HSE06 predicts that Ag6AsPS8 [Pm] has a formation energy of -0.23 eV/atom.
rVV10 gives Pt3SeS5 [P3m1] a compression modulus of 53 GPa.
PBEsol predicts that In4As2NP [Cm, monoclinic] (+1% uniaxial strain along [001]) has a strain energy of 0.519 meV per atom and an applied uniaxial stress (σ > 0 for tension) of 0.709 GPa.
SevenNet-l3i5+D3(BJ) (machine-learned potential) predicts that AgCN [P6mm, hexagonal] has a C11 of 17.40 GPa, a C12 of 11.32 GPa, a C13 of -3.59 GPa, a C33 of 489.9 GPa and a C44 of -3.71 GPa.
r2SCAN gives ordered Hg0.5Zn0.5Se [P3m1, trigonal] a formation energy of -0.51 eV/atom.
r²SCAN+D3(BJ)-ATM gives anti-Ruddlesden–Popper Bi2Ca4O (+1.5% shear strain between [100] and [001]) a static relative permittivity of 25.7.
r2SCAN predicts that SnCsI3 [I4/mcm, tetragonal] has a min. optical phonon freq. at Γ (imag. as negative) of -28.35 cm⁻¹.
HSE06 predicts that ordered Sr0.5Ca0.5N2 [C2, monoclinic] has a calculated bandgap of 0.00 eV.
r2SCAN gives Y4AsS3 [I4/mmm, tetragonal] (on the lattice of Y4SbS3) a calculated bandgap of 0.00 eV.
HSE06 gives WZr5 [C2/m, monoclinic] a volume per atom of 22.0 A^3/atom.
PBEsol predicts that AuTiZr2 [P4/mmm, tetragonal] (on the lattice of Zr2TiCu) has a ρ_0λ along c of 28.61 10⁻¹⁶ Ω m².
HSE06 predicts that Ti3Si4C7 [R3m, rhombohedral] (remark: without LO-TO splitting) has an ω_max(Γ) of 891 cm⁻¹.
SOGGA11 gives AgIr2Sn2 [P-3m1] a formation energy of -0.14 eV/atom.
MS0 gives 1T-VTe2 [P-3m1, trigonal] (-1.5% biaxial strain in the (0001) plane) a density of states N(E) averaged over approximately E_F ± 0.2 eV of 0.500 states/eV per atom, a mean magnitude of the group velocity on the Fermi surface of 3.199 10⁵ m/s, a spin polarisation near the Fermi level of 60.99 % and a maximum site-projected spin moment of 1.575 μB.
HSE03 gives CdSiN2 [R-3m, rhombohedral] (on the lattice of CdCN2) a calculated bandgap of 0.00 eV.
r2SCAN gives Zn2Ga2Mg [I4/mmm, tetragonal] a volume per atom of 17.4 A^3/atom.